At the PBE+D3(BJ) level, CdSn2ZnO4 (cadmium tin zinc oxide) in P4mm, #99 (P = 6 GPa) shows a hole mass (harmonic mean over directions) of 1.121 m_e.
At the WC level, rhombohedral KNbO3 in R3m (+1.6% biaxial strain in the (0001) plane, other dimensions held) shows a calculated smallest direct gap of 3.497 eV.
According to PW91, intermetallic Pd3Rh in Pm-3m, #221 (remark: doubtful) has a mean Fermi velocity of 2.477 10⁵ m/s.
According to DFT (LDA), NbWS4 (niobium tungsten sulfide) in P-6m2, #187 (remark: doubtful: it includes the strain energy of another functional's geometry) has a formation energy of -1.1 eV per atom.
According to PET-MAD-S 1.6 (machine-learned potential), InGa2N3 (indium gallium nitride) in P6_3mc, #186 (under biaxial strain of -1.5% in the (0001) plane, other dimensions fixed) has an energy relative to the unstrained cell of 7.463 meV/atom and a mean in-plane stress, positive in tension of -6.450 GPa.
At the PBEsol0 level, ordered Zr0.5Hf0.5O2 in P-4m2, #115 (using the ZrTiO4 cell parameters) shows a calculated smallest direct gap of 6.927 eV.
At the DFT-PBE level, MgBaLi2P2O8 in P-3, #147 (remark: doubtful) shows a hole mass (harmonic mean over directions) of 3.106 m_e.
At the rev-vdW-DF2 level, ScGe2SbTe5 in P3m1, #156 ((0001) plane strained biaxially by -3%) shows an energy relative to the unstrained cell of 14.63 meV/atom and a mean in-plane stress, positive in tension of -2.738 GPa.
At the MACE-MPA-0 (machine-learned potential) level, intermetallic MnFe2Ni3 in P4/mmm, #123 ((001) plane strained biaxially by -1%) shows a volume of 11 Å³ per atom.
According to PET-MAD-S 1.6 (machine-learned potential), intermetallic Ag3Cu3Sn2 in Pmm2, #25 has a volume of 17 Å³ per atom.
According to PET-OMat-S+D3(BJ) (machine-learned potential), Mg2AsCl in R3m (+3% biaxial strain in the (0001) plane, other dimensions held) has an energy relative to the unstrained cell of 14.72 meV/atom and a mean in-plane stress, positive in tension of 2.910 GPa.
At the DFT-PBEsol level, Tl2Ga2SeTe3 in Fmm2 (-1.5% uniaxial strain along [100]) shows an energy relative to the unstrained cell of 1.357 meV/atom and a uniaxial stress, positive in tension of -0.982 GPa.
At the DFT-PBE level, intermetallic CrTa in Cmmm, #65 shows a transverse speed of sound in a polycrystal of 2.410 km/s and an elastic Debye temperature of 326.1 K.
At the optB88-vdW level, ordered InP0.5Sb0.5 in R3m, #160 shows a density of states within about 0.2 eV of the Fermi level of 0.068 states/eV per atom.
At the DFT (r2SCAN) level, ordered Nb0.5Ta0.5C in P4/mmm, #123 shows a bulk modulus of 325 GPa.
At the PW91 level, Y2Sc2AlN5 (yttrium scandium aluminum nitride) in R3m, #160 (remark: doubtful: it includes the strain energy of another functional's geometry) shows a formation energy of -1.8 eV per atom.